AuAgBa<sub>4</sub>O<sub>6</sub> (Cmcm, No. 63), at 15 GPa by HSE06 -> theoretical E<sub>g</sub>^dir 2.895 eV
Sn<sub>2</sub>SrSb<sub>2</sub> (R-3m, No. 166) by MACE-MPA-0 (machine-learned potential) -> bulk modulus B 37 GPa
Na<sub>2</sub>SeO<sub>4</sub> (disodium selenate) (Cmcm, No. 63), +0.75% uniaxial strain along [010] by r2SCAN -> theoretical E<sub>g</sub>^dir 4.346 eV
Pd<sub>2</sub>BaP<sub>2</sub> (C2/m, No. 12), at 3 GPa by r2SCAN -> D<sub>calc</sub> 7.224 g/cc, mean distance to the closest neighbouring atom 2.636 Å, mean first-shell distance at the P site 2.498 Å
GaAg<sub>7</sub> (Fmmm, No. 69) by PET-OMAD-S (machine-learned potential) -> average volume per atom 16.5 Å3/atom
TaN (tantalum mononitride) (P6<sub>3</sub>/mmc, No. 194) by PBEsol (remark: doubtful) -> average Fermi velocity 4.310 10⁵ m/s
V<sub>3</sub>Ca<sub>2</sub>O<sub>8</sub> (C2/m, No. 12), -1.5% biaxial strain in the (001) plane by LDA -> electronic DOS in a window of about ±0.4 eV centered on the Fermi energy 0.460 states/eV per atom, electron spin polarization in an energy window around E<sub>F</sub> 92.85 %, highest spin magnetic moment among all atomic sites 1.067 μB
Al<sub>3</sub>GaN<sub>3</sub>Sb (Cm, No. 8) by MACE-MPA-0 (machine-learned potential) (remark: doubtful: it relaxed to a cell whose proportions differ from the given one's by over 8%) -> enthalpy of formation -0.68 eV per atom
IrCo<sub>5</sub> (P4/mmm, No. 123) by WC (remark: doubtful: it includes the strain energy of another functional's geometry) -> enthalpy of formation 0.07 eV per atom
Pt<sub>2</sub>VSSe<sub>5</sub> (P3m1, No. 156) by vdW-DF-cx -> electronic DOS in a window of about ±0.2 eV centered on the Fermi energy 0.426 states/eV per atom, electron spin polarization in an energy window around E<sub>F</sub> 67.63 %, highest spin magnetic moment among all atomic sites 1.502 μB
MnCr<sub>2</sub>ZrO<sub>8</sub> (Cm, No. 8) by HSE06 -> theoretical band gap E<sub>g</sub> 1.25 eV
Sn<sub>2</sub>CaS<sub>3</sub> (P-3m1, No. 164) by HISS -> lowest zone-centre optic mode frequency (negative when imaginary) -39.71 cm^-1